Relaxed structures from a DFT study of these cases:
- a Se vacancy with added F near the interface of h-BN on monolayer WSe2
- a Se vacancy near the interface of h-BN on monolayer WSe2

They can include metastable forms and reference structures, such as a clean host or a free molecule. Learned potentials proposed many of the starting structures, and made any amorphous part.

A periodic cell (B84FN84Se31W16, net moment 1 μB), relaxed in r2SCAN+rVV10:
216
Lattice="13.1978 0 0 0 11.4296 0 0 0 16.7688" pbc="T T T"
Se 1.436 1.012 1.505
Se 3.132 9.506 1.509
Se 4.776 0.991 1.563
Se 8.088 0.989 1.589
Se 11.376 1.002 1.585
Se 3.19 3.852 1.589
Se 6.437 3.868 1.586
Se 9.743 3.869 1.594
Se 13.052 3.857 1.594
Se 1.505 6.689 1.59
Se 4.806 6.715 1.602
Se 8.095 6.737 1.608
Se 11.395 6.711 1.6
Se 6.457 9.617 1.598
Se 9.738 9.574 1.608
Se 13.034 9.563 1.588
W 3.067 11.427 3.096
W 6.427 0.1 3.247
W 13.044 0.058 3.234
W 1.528 2.883 3.233
W 4.832 2.874 3.241
W 1.51 8.607 3.236
W 4.793 8.651 3.24
W 9.744 0.055 3.267
W 8.087 2.904 3.25
W 11.396 2.902 3.253
W 3.158 5.746 3.263
W 6.454 5.766 3.268
W 9.744 5.771 3.266
W 13.054 5.759 3.261
W 8.082 8.646 3.277
W 11.393 8.617 3.264
F 5.109 1.19 4.551
Se 1.567 0.976 4.873
Se 8.078 1.01 4.923
Se 11.412 1.002 4.921
Se 3.181 3.805 4.913
Se 6.443 3.846 4.921
Se 13.071 3.838 4.906
Se 9.742 3.857 4.919
Se 1.512 6.715 4.922
Se 4.796 6.737 4.914
Se 8.094 6.731 4.934
Se 11.402 6.71 4.929
Se 3.161 9.639 4.877
Se 6.404 9.64 4.922
Se 9.748 9.581 4.934
Se 13.059 9.579 4.902
B 2.558 0.251 8.326
N 3.972 0.522 8.3
B 0.202 1.067 8.346
B 6.801 1.067 8.34
B 4.444 1.883 8.317
N 5.858 2.155 8.32
N 12.457 2.156 8.348
B 2.088 2.699 8.349
N 3.502 2.971 8.342
B 6.329 3.516 8.339
B 12.928 3.516 8.35
N 1.145 3.788 8.347
B 3.972 4.332 8.342
N 5.386 4.605 8.346
B 1.615 5.149 8.347
N 3.03 5.421 8.338
N 2.559 7.87 8.34
B 3.03 9.231 8.329
N 4.444 9.503 8.326
B 0.673 10.047 8.341
B 7.272 10.047 8.348
N 2.087 10.32 8.327
B 4.915 10.864 8.311
N 6.33 11.136 8.326
N 12.928 11.136 8.337
B 9.157 0.251 8.371
N 10.571 0.522 8.367
N 1.616 1.339 8.355
N 8.215 1.339 8.38
B 11.043 1.883 8.362
B 8.686 2.699 8.369
N 10.1 2.971 8.37
N 7.744 3.788 8.352
B 10.571 4.332 8.36
N 11.985 4.605 8.359
B 8.214 5.149 8.357
N 9.629 5.421 8.354
B 5.857 5.965 8.368
B 12.456 5.966 8.374
N 0.672 6.237 8.364
N 7.271 6.237 8.368
B 3.502 6.782 8.353
B 10.101 6.782 8.37
N 4.915 7.054 8.381
N 11.514 7.054 8.393
B 1.144 7.598 8.355
B 7.743 7.597 8.364
N 9.157 7.87 8.361
B 5.386 8.414 8.358
B 11.986 8.414 8.374
N 0.202 8.686 8.362
N 6.801 8.686 8.359
B 9.629 9.231 8.36
N 11.043 9.503 8.36
N 8.685 10.32 8.358
B 11.514 10.864 8.353
N 2.551 0.253 11.608
N 9.15 0.253 11.628
B 3.965 0.525 11.609
B 10.564 0.525 11.627
N 0.194 1.069 11.617
N 6.793 1.069 11.619
B 1.608 1.341 11.612
B 8.207 1.341 11.625
N 4.436 1.885 11.61
N 11.035 1.885 11.628
B 5.85 2.158 11.616
B 12.449 2.158 11.623
N 2.079 2.702 11.613
N 8.678 2.702 11.629
B 3.493 2.974 11.613
B 10.092 2.974 11.63
N 6.322 3.518 11.622
N 12.921 3.518 11.624
B 1.137 3.79 11.62
B 7.736 3.79 11.627
N 3.965 4.335 11.617
N 10.564 4.335 11.632
B 5.379 4.607 11.621
B 11.978 4.607 11.63
N 1.608 5.151 11.622
N 8.207 5.151 11.632
B 3.022 5.423 11.62
B 9.621 5.423 11.634
N 5.85 5.967 11.625
N 12.449 5.967 11.63
B 0.665 6.24 11.625
B 7.264 6.24 11.63
N 3.493 6.784 11.62
N 10.092 6.784 11.635
B 4.907 7.056 11.622
B 11.506 7.056 11.632
N 1.137 7.6 11.622
N 7.736 7.6 11.631
B 2.551 7.872 11.618
B 9.15 7.872 11.633
N 5.379 8.417 11.62
N 11.978 8.417 11.63
B 0.194 8.689 11.623
B 6.793 8.689 11.625
N 3.022 9.233 11.614
N 9.621 9.233 11.632
B 4.436 9.505 11.614
B 11.035 9.505 11.63
N 0.665 10.05 11.618
N 7.264 10.05 11.624
B 2.079 10.322 11.612
B 8.678 10.322 11.628
N 4.908 10.866 11.611
N 11.506 10.866 11.627
B 6.322 11.138 11.617
B 12.921 11.138 11.62
N 1.609 1.337 14.85
B 2.551 0.249 14.867
B 9.15 0.248 14.891
N 3.965 0.52 14.878
N 10.564 0.52 14.895
B 0.196 1.065 14.884
B 6.794 1.065 14.894
N 8.208 1.337 14.876
B 4.437 1.881 14.885
B 11.036 1.88 14.898
N 5.851 2.153 14.899
N 12.45 2.153 14.901
B 2.081 2.697 14.873
B 8.68 2.697 14.893
N 3.495 2.969 14.88
N 10.094 2.969 14.898
B 6.322 3.514 14.903
B 12.921 3.514 14.902
N 1.138 3.786 14.897
N 7.737 3.786 14.909
B 3.966 4.33 14.897
B 10.565 4.33 14.911
N 5.379 4.603 14.901
N 11.978 4.603 14.906
B 1.609 5.146 14.901
B 8.208 5.147 14.915
N 3.023 5.419 14.906
N 9.622 5.419 14.923
B 5.851 5.963 14.892
B 12.45 5.963 14.892
N 0.665 6.234 14.893
N 7.264 6.234 14.904
B 3.495 6.78 14.892
B 10.094 6.78 14.908
N 4.909 7.052 14.873
N 11.507 7.052 14.882
B 1.138 7.595 14.891
B 7.737 7.595 14.907
N 2.552 7.868 14.894
N 9.151 7.868 14.918
B 5.38 8.412 14.886
B 11.979 8.412 14.892
N 0.196 8.684 14.888
N 6.794 8.684 14.898
B 3.023 9.229 14.889
B 9.622 9.229 14.913
N 4.438 9.501 14.89
N 11.037 9.501 14.909
B 0.666 10.044 14.892
B 7.265 10.045 14.905
N 2.08 10.317 14.883
N 8.679 10.317 14.907
B 4.908 10.861 14.893
B 11.507 10.861 14.905
N 6.323 11.134 14.907
N 12.922 11.134 14.903

A periodic cell (B84FN84Se31W16, charge +1), relaxed in r2SCAN+rVV10:
216
Lattice="13.1978 0 0 0 11.4296 0 0 0 16.7688" pbc="T T T"
Se 4.404 0.952 1.498
Se 1.097 0.922 1.563
Se 7.703 0.922 1.565
Se 11.001 0.939 1.597
Se 2.769 3.818 1.557
Se 6.039 3.817 1.56
Se 9.348 3.801 1.589
Se 12.657 3.801 1.589
Se 1.106 6.67 1.594
Se 4.401 6.67 1.586
Se 7.7 6.67 1.594
Se 10.999 6.656 1.598
Se 2.738 9.529 1.562
Se 6.07 9.531 1.561
Se 9.356 9.514 1.603
Se 12.648 9.515 1.601
W 2.78 0.01 3.187
W 6.025 0.01 3.191
W 1.137 2.833 3.231
W 4.403 2.829 3.186
W 7.673 2.833 3.232
W 4.405 8.603 3.233
W 11.003 2.845 3.255
W 2.758 5.704 3.252
W 6.048 5.706 3.253
W 9.344 5.707 3.259
W 12.66 5.707 3.259
W 1.117 8.577 3.262
W 7.69 8.578 3.262
W 11.003 8.559 3.269
W 9.342 11.423 3.264
W 12.661 11.423 3.263
F 4.4 0.953 4.39
Se 1.165 0.939 4.899
Se 7.637 0.94 4.902
Se 11.002 0.948 4.926
Se 2.79 3.763 4.897
Se 6.016 3.762 4.895
Se 9.329 3.787 4.91
Se 12.677 3.786 4.907
Se 11 6.645 4.928
Se 1.117 6.663 4.923
Se 4.4 6.684 4.906
Se 7.69 6.664 4.923
Se 9.347 9.518 4.931
Se 12.658 9.519 4.931
Se 2.783 9.578 4.9
Se 6.025 9.578 4.904
B 2.67 0.266 8.316
N 4.084 0.537 8.279
B 0.314 1.082 8.342
B 6.913 1.082 8.323
N 1.728 1.355 8.336
B 4.556 1.898 8.299
N 5.97 2.17 8.304
N 12.568 2.17 8.341
B 2.199 2.714 8.329
B 8.798 2.714 8.348
N 3.613 2.986 8.313
N 10.212 2.986 8.349
B 6.441 3.531 8.331
B 13.039 3.531 8.347
N 1.256 3.803 8.331
N 7.854 3.803 8.336
B 4.084 4.347 8.328
N 5.497 4.62 8.337
B 1.726 5.164 8.345
N 3.141 5.436 8.325
N 9.74 5.436 8.344
B 3.613 6.797 8.339
N 2.67 7.885 8.329
N 9.269 7.885 8.349
B 5.498 8.429 8.336
N 0.314 8.701 8.35
N 6.913 8.701 8.333
B 3.141 9.246 8.323
N 4.555 9.517 8.307
B 0.784 10.062 8.339
B 7.384 10.062 8.335
N 2.198 10.335 8.325
B 5.027 10.878 8.296
N 6.441 11.151 8.306
N 13.039 11.151 8.333
B 9.269 0.265 8.367
N 10.682 0.537 8.376
N 8.327 1.354 8.35
B 11.154 1.897 8.36
B 10.683 4.347 8.352
N 12.096 4.62 8.358
B 8.326 5.164 8.354
B 5.97 5.98 8.361
B 12.568 5.98 8.375
N 0.784 6.252 8.373
N 7.383 6.252 8.371
B 10.212 6.797 8.36
N 5.027 7.069 8.354
N 11.626 7.069 8.375
B 1.256 7.612 8.355
B 7.855 7.612 8.357
B 12.097 8.429 8.363
B 9.74 9.246 8.357
N 11.154 9.518 8.351
N 8.797 10.335 8.356
B 11.625 10.878 8.357
N 2.664 0.267 11.605
N 9.263 0.267 11.624
B 4.078 0.539 11.602
B 10.677 0.539 11.626
N 0.307 1.084 11.618
N 6.906 1.084 11.61
B 1.721 1.356 11.61
B 8.32 1.356 11.619
N 4.549 1.9 11.601
N 11.148 1.9 11.627
B 5.963 2.172 11.607
B 12.562 2.172 11.623
N 2.192 2.716 11.611
N 8.791 2.716 11.622
B 3.606 2.989 11.606
B 10.206 2.989 11.627
N 6.435 3.533 11.612
N 13.034 3.533 11.624
B 1.25 3.805 11.618
B 7.849 3.805 11.62
N 4.078 4.349 11.611
N 10.677 4.349 11.63
B 5.492 4.621 11.613
B 12.091 4.621 11.629
N 1.721 5.166 11.62
N 8.32 5.166 11.625
B 3.135 5.438 11.615
B 9.734 5.438 11.63
N 5.963 5.982 11.617
N 12.562 5.982 11.63
B 0.778 6.254 11.625
B 7.377 6.254 11.622
N 3.606 6.798 11.616
N 10.205 6.798 11.632
B 5.021 7.071 11.615
B 11.62 7.071 11.632
N 1.25 7.615 11.623
N 7.849 7.615 11.624
B 2.664 7.887 11.616
B 9.263 7.887 11.629
N 5.492 8.431 11.613
N 12.091 8.431 11.631
B 0.307 8.703 11.624
B 6.906 8.703 11.618
N 3.135 9.248 11.61
N 9.734 9.248 11.629
B 4.549 9.52 11.608
B 11.148 9.52 11.63
N 0.778 10.064 11.619
N 7.377 10.064 11.617
B 2.192 10.336 11.611
B 8.792 10.336 11.623
N 5.021 10.88 11.603
N 11.62 10.88 11.627
B 6.435 11.152 11.609
B 13.034 11.152 11.622
B 2.665 0.263 14.865
B 9.265 0.263 14.885
N 4.08 0.535 14.858
N 10.678 0.535 14.887
B 0.309 1.08 14.898
B 6.909 1.08 14.89
N 1.724 1.352 14.878
N 8.323 1.352 14.886
B 4.551 1.895 14.873
B 11.15 1.895 14.899
N 5.965 2.168 14.895
N 12.564 2.168 14.913
B 2.195 2.712 14.886
B 8.794 2.712 14.898
N 3.609 2.984 14.889
N 10.208 2.984 14.91
B 6.436 3.529 14.891
B 13.035 3.529 14.905
N 1.252 3.801 14.908
N 7.85 3.801 14.908
B 4.08 4.346 14.891
B 10.679 4.345 14.911
N 5.493 4.618 14.886
N 12.092 4.618 14.904
B 1.723 5.162 14.897
B 8.322 5.162 14.902
N 3.137 5.434 14.908
N 9.736 5.434 14.923
B 5.966 5.978 14.877
B 12.564 5.978 14.891
N 0.78 6.25 14.886
N 7.379 6.25 14.883
B 3.609 6.795 14.895
B 10.208 6.795 14.911
N 5.023 7.067 14.882
N 11.622 7.067 14.899
B 1.252 7.61 14.896
B 7.851 7.61 14.897
N 2.666 7.883 14.906
N 9.265 7.883 14.919
B 5.494 8.427 14.89
B 12.093 8.427 14.906
N 0.31 8.699 14.91
N 6.908 8.699 14.902
B 3.137 9.244 14.891
B 9.736 9.244 14.91
N 4.551 9.516 14.898
N 11.15 9.516 14.919
B 0.78 10.06 14.901
B 7.38 10.06 14.9
N 2.194 10.333 14.886
N 8.793 10.333 14.9
B 5.022 10.876 14.881
B 11.621 10.876 14.905
N 6.436 11.149 14.904
N 13.035 11.149 14.915

A periodic cell (B84FN84Se31W16, charge +1), relaxed in r2SCAN+rVV10:
216
Lattice="13.1978 0 0 0 11.4296 0 0 0 16.7688" pbc="T T T"
Se 4.947 1.085 1.5
Se 1.644 1.061 1.567
Se 8.25 1.06 1.568
Se 11.544 1.072 1.6
Se 0 3.937 1.593
Se 9.891 3.94 1.593
Se 3.311 3.958 1.561
Se 6.58 3.954 1.561
Se 1.649 6.803 1.596
Se 4.948 6.809 1.59
Se 8.244 6.804 1.597
Se 11.546 6.795 1.603
Se 3.278 9.666 1.566
Se 6.613 9.669 1.565
Se 9.896 9.65 1.607
Se 13.191 9.654 1.606
W 3.324 0.147 3.191
W 6.57 0.148 3.193
W 1.679 2.972 3.235
W 4.945 2.965 3.187
W 8.215 2.972 3.235
W 4.947 8.742 3.236
W 0.009 0.132 3.267
W 9.886 0.129 3.268
W 11.544 2.979 3.259
W 0.006 5.843 3.262
W 3.303 5.843 3.255
W 6.592 5.841 3.256
W 9.888 5.845 3.263
W 1.659 8.712 3.265
W 8.232 8.712 3.266
W 11.545 8.698 3.274
F 4.945 1.089 4.393
Se 1.712 1.078 4.903
Se 8.182 1.078 4.904
Se 11.545 1.082 4.931
Se 0.019 3.922 4.911
Se 3.334 3.902 4.899
Se 6.556 3.898 4.897
Se 9.871 3.925 4.912
Se 1.66 6.796 4.927
Se 4.947 6.823 4.909
Se 8.233 6.797 4.928
Se 11.546 6.783 4.932
Se 0.004 9.658 4.934
Se 3.322 9.714 4.904
Se 6.567 9.717 4.907
Se 9.887 9.654 4.935
B 2.517 0.224 8.333
N 3.931 0.496 8.296
B 6.76 1.041 8.331
B 4.403 1.857 8.31
N 5.817 2.129 8.303
N 3.46 2.945 8.332
B 6.288 3.49 8.324
N 1.104 3.762 8.349
N 7.703 3.762 8.334
B 3.931 4.306 8.334
N 5.345 4.578 8.327
B 1.574 5.122 8.346
B 8.174 5.122 8.342
N 2.989 5.395 8.333
N 9.588 5.395 8.344
N 7.23 6.211 8.344
N 2.518 7.844 8.343
N 6.76 8.659 8.346
B 2.989 9.204 8.338
N 4.404 9.476 8.33
B 0.632 10.02 8.35
B 7.231 10.021 8.341
N 2.046 10.293 8.33
N 8.645 10.293 8.346
B 4.874 10.837 8.313
N 6.289 11.11 8.318
N 12.887 11.11 8.344
B 9.116 0.224 8.361
N 10.53 0.496 8.354
B 0.161 1.041 8.356
N 1.575 1.313 8.361
N 8.173 1.313 8.364
B 11.002 1.857 8.358
N 12.416 2.129 8.351
B 2.046 2.673 8.353
B 8.645 2.673 8.358
N 10.059 2.945 8.358
B 12.887 3.49 8.354
B 10.53 4.306 8.354
N 11.944 4.578 8.352
B 5.816 5.939 8.353
B 12.415 5.939 8.371
N 0.631 6.211 8.354
B 3.461 6.756 8.353
B 10.06 6.756 8.367
N 4.874 7.027 8.372
N 11.473 7.028 8.391
B 1.103 7.571 8.357
B 7.702 7.571 8.352
N 9.117 7.844 8.353
B 5.346 8.387 8.356
B 11.945 8.387 8.379
N 0.161 8.659 8.364
B 9.588 9.204 8.358
N 11.002 9.476 8.362
B 11.473 10.837 8.355
N 2.511 0.23 11.616
N 9.11 0.23 11.626
B 3.925 0.503 11.612
B 10.524 0.503 11.63
N 0.154 1.047 11.626
N 6.753 1.047 11.615
B 1.568 1.319 11.62
B 8.167 1.319 11.621
N 4.396 1.863 11.61
N 10.995 1.863 11.63
B 5.811 2.135 11.612
B 12.409 2.135 11.629
N 2.04 2.68 11.619
N 8.639 2.68 11.623
B 3.454 2.952 11.614
B 10.053 2.952 11.629
N 6.282 3.496 11.615
N 12.881 3.496 11.63
B 1.097 3.768 11.625
B 7.696 3.768 11.621
N 3.925 4.312 11.617
N 10.524 4.312 11.632
B 5.339 4.585 11.617
B 11.938 4.585 11.633
N 1.568 5.129 11.627
N 8.167 5.129 11.626
B 2.982 5.401 11.622
B 9.581 5.401 11.631
N 5.811 5.945 11.62
N 12.409 5.945 11.635
B 0.626 6.217 11.631
B 7.225 6.217 11.624
N 3.454 6.761 11.622
N 10.053 6.762 11.634
B 4.868 7.034 11.62
B 11.467 7.034 11.635
N 1.097 7.578 11.63
N 7.696 7.578 11.627
B 2.511 7.85 11.624
B 9.11 7.85 11.631
N 5.339 8.394 11.62
N 11.938 8.395 11.635
B 0.154 8.667 11.631
B 6.753 8.667 11.622
N 2.982 9.211 11.62
N 9.581 9.211 11.632
B 4.397 9.483 11.617
B 10.995 9.483 11.633
N 0.626 10.027 11.628
N 7.225 10.027 11.621
B 2.04 10.299 11.621
B 8.639 10.299 11.626
N 4.868 10.844 11.613
N 11.467 10.844 11.632
B 6.282 11.116 11.615
B 12.881 11.116 11.629
B 2.509 0.23 14.883
B 9.109 0.23 14.895
N 3.924 0.501 14.892
N 10.522 0.501 14.914
B 0.153 1.046 14.899
B 6.753 1.046 14.885
N 1.567 1.318 14.872
N 8.166 1.318 14.873
B 4.396 1.862 14.884
B 10.995 1.862 14.908
N 5.81 2.135 14.894
N 12.409 2.135 14.915
B 2.039 2.678 14.881
B 8.638 2.678 14.887
N 3.453 2.95 14.887
N 10.052 2.95 14.904
B 6.281 3.496 14.893
B 12.88 3.495 14.91
N 1.097 3.767 14.906
N 7.696 3.767 14.902
B 3.924 4.311 14.895
B 10.523 4.311 14.912
N 5.338 4.584 14.9
N 11.937 4.584 14.918
B 1.567 5.128 14.909
B 8.167 5.128 14.91
N 2.982 5.4 14.912
N 9.581 5.4 14.923
B 5.809 5.945 14.89
B 12.408 5.945 14.904
N 0.624 6.216 14.915
N 7.223 6.216 14.91
B 3.453 6.761 14.895
B 10.052 6.761 14.907
N 4.867 7.033 14.875
N 11.466 7.033 14.89
B 1.096 7.577 14.908
B 7.695 7.577 14.906
N 2.511 7.85 14.91
N 9.109 7.85 14.918
B 5.339 8.393 14.884
B 11.937 8.393 14.9
N 0.154 8.665 14.909
N 6.753 8.665 14.899
B 2.982 9.21 14.9
B 9.581 9.21 14.912
N 4.396 9.482 14.898
N 10.995 9.482 14.916
B 0.624 10.026 14.909
B 7.224 10.026 14.901
N 2.038 10.299 14.905
N 8.637 10.299 14.912
B 4.867 10.843 14.895
B 11.466 10.842 14.917
N 6.281 11.115 14.906
N 12.88 11.115 14.922

A periodic cell (B84FN84Se31W16, charge +1), relaxed in r2SCAN+rVV10:
216
Lattice="13.1978 0 0 0 11.4296 0 0 0 16.7688" pbc="T T T"
Se 4.483 0.855 1.503
Se 1.176 0.826 1.567
Se 7.782 0.826 1.569
Se 11.08 0.842 1.602
Se 2.846 3.723 1.562
Se 6.117 3.721 1.564
Se 9.425 3.705 1.593
Se 12.735 3.705 1.594
Se 1.185 6.573 1.598
Se 4.48 6.574 1.591
Se 7.78 6.573 1.599
Se 11.078 6.56 1.603
Se 2.816 9.433 1.567
Se 6.148 9.436 1.567
Se 9.433 9.418 1.608
Se 12.726 9.419 1.606
W 1.214 2.737 3.235
W 4.481 2.733 3.191
W 7.75 2.737 3.237
W 4.483 8.507 3.238
W 2.858 11.344 3.192
W 6.104 11.344 3.196
W 11.081 2.748 3.26
W 2.837 5.609 3.257
W 6.127 5.61 3.258
W 9.423 5.61 3.264
W 12.739 5.611 3.263
W 1.195 8.481 3.266
W 7.768 8.482 3.267
W 11.081 8.463 3.274
W 9.42 11.327 3.269
W 12.74 11.327 3.267
F 4.479 0.857 4.395
Se 1.244 0.843 4.903
Se 7.715 0.844 4.907
Se 11.082 0.852 4.931
Se 2.868 3.667 4.901
Se 6.093 3.666 4.9
Se 9.407 3.691 4.914
Se 12.754 3.69 4.912
Se 11.079 6.549 4.933
Se 1.197 6.566 4.927
Se 4.479 6.588 4.911
Se 7.769 6.567 4.928
Se 9.424 9.423 4.936
Se 12.736 9.424 4.935
Se 2.86 9.482 4.905
Se 6.102 9.483 4.909
B 2.649 0.289 8.318
N 4.062 0.56 8.284
B 0.292 1.105 8.345
B 6.892 1.105 8.327
N 1.706 1.378 8.339
B 4.535 1.921 8.307
N 5.949 2.193 8.312
N 12.547 2.193 8.347
B 2.178 2.738 8.337
N 3.592 3.01 8.324
B 6.42 3.554 8.335
N 1.235 3.827 8.336
N 7.833 3.826 8.34
B 4.063 4.37 8.333
N 5.476 4.643 8.338
N 3.12 5.459 8.329
N 9.719 5.459 8.347
B 3.592 6.82 8.344
N 2.649 7.908 8.334
B 5.477 8.452 8.343
N 6.892 8.724 8.342
B 3.12 9.269 8.326
N 4.534 9.541 8.312
B 0.763 10.085 8.343
B 7.363 10.085 8.339
N 2.177 10.358 8.324
B 5.005 10.902 8.3
N 6.42 11.174 8.309
N 13.018 11.174 8.335
B 9.248 0.289 8.37
N 10.661 0.56 8.38
N 8.306 1.378 8.355
B 11.133 1.921 8.368
B 8.777 2.738 8.355
N 10.191 3.009 8.359
B 13.018 3.554 8.351
B 10.662 4.37 8.357
N 12.075 4.643 8.359
B 1.705 5.187 8.35
B 8.305 5.187 8.358
B 5.948 6.004 8.365
B 12.547 6.004 8.378
N 0.763 6.275 8.378
N 7.362 6.275 8.377
B 10.191 6.82 8.364
N 5.006 7.093 8.359
N 11.605 7.093 8.379
B 1.234 7.635 8.362
B 7.834 7.635 8.364
N 9.248 7.908 8.355
B 12.076 8.452 8.37
N 0.293 8.724 8.36
B 9.719 9.269 8.36
N 11.133 9.541 8.355
N 8.776 10.358 8.355
B 11.604 10.902 8.361
N 2.642 0.291 11.61
N 9.241 0.291 11.629
B 4.056 0.563 11.607
B 10.655 0.563 11.631
N 0.285 1.107 11.623
N 6.884 1.107 11.615
B 1.699 1.38 11.615
B 8.298 1.38 11.623
N 4.527 1.924 11.607
N 11.126 1.924 11.632
B 5.941 2.196 11.612
B 12.54 2.196 11.628
N 2.17 2.74 11.616
N 8.769 2.74 11.627
B 3.584 3.013 11.612
B 10.183 3.013 11.632
N 6.412 3.557 11.618
N 13.011 3.557 11.63
B 1.228 3.829 11.623
B 7.827 3.829 11.625
N 4.056 4.373 11.616
N 10.655 4.373 11.635
B 5.47 4.645 11.618
B 12.069 4.645 11.634
N 1.699 5.189 11.625
N 8.298 5.189 11.63
B 3.113 5.462 11.62
B 9.712 5.462 11.634
N 5.941 6.006 11.622
N 12.54 6.006 11.635
B 0.756 6.278 11.63
B 7.355 6.278 11.627
N 3.584 6.822 11.621
N 10.183 6.822 11.637
B 4.998 7.094 11.62
B 11.597 7.095 11.636
N 1.228 7.639 11.628
N 7.827 7.639 11.629
B 2.642 7.911 11.621
B 9.241 7.911 11.633
N 5.47 8.455 11.618
N 12.069 8.455 11.635
B 0.285 8.727 11.629
B 6.884 8.727 11.622
N 3.113 9.272 11.615
N 9.712 9.272 11.634
B 4.527 9.544 11.612
B 11.126 9.544 11.634
N 0.756 10.088 11.624
N 7.355 10.088 11.621
B 2.17 10.36 11.615
B 8.769 10.36 11.628
N 4.998 10.904 11.608
N 11.597 10.904 11.632
B 6.413 11.176 11.614
B 13.011 11.177 11.626
B 2.641 0.288 14.872
B 9.241 0.287 14.892
N 4.055 0.559 14.863
N 10.654 0.559 14.892
B 0.285 1.104 14.903
B 6.885 1.104 14.895
N 1.699 1.376 14.883
N 8.298 1.377 14.891
B 4.527 1.919 14.876
B 11.126 1.919 14.901
N 5.941 2.192 14.899
N 12.54 2.192 14.916
B 2.17 2.737 14.889
B 8.77 2.737 14.901
N 3.585 3.008 14.889
N 10.184 3.008 14.91
B 6.412 3.553 14.898
B 13.011 3.553 14.911
N 1.228 3.825 14.913
N 7.826 3.825 14.914
B 4.056 4.369 14.897
B 10.655 4.369 14.917
N 5.469 4.642 14.896
N 12.068 4.642 14.914
B 1.698 5.186 14.903
B 8.298 5.186 14.908
N 3.113 5.458 14.915
N 9.712 5.458 14.929
B 5.941 6.003 14.884
B 12.54 6.002 14.898
N 0.756 6.274 14.891
N 7.355 6.274 14.888
B 3.585 6.819 14.9
B 10.184 6.819 14.916
N 4.999 7.091 14.887
N 11.598 7.091 14.904
B 1.227 7.634 14.899
B 7.827 7.634 14.899
N 2.642 7.907 14.91
N 9.241 7.907 14.922
B 5.47 8.451 14.892
B 12.069 8.451 14.909
N 0.286 8.723 14.91
N 6.884 8.723 14.901
B 3.113 9.268 14.897
B 9.712 9.268 14.916
N 4.527 9.54 14.902
N 11.126 9.54 14.924
B 0.756 10.084 14.907
B 7.356 10.084 14.905
N 2.17 10.357 14.896
N 8.769 10.357 14.909
B 4.998 10.901 14.886
B 11.597 10.9 14.91
N 6.412 11.173 14.909
N 13.011 11.173 14.922
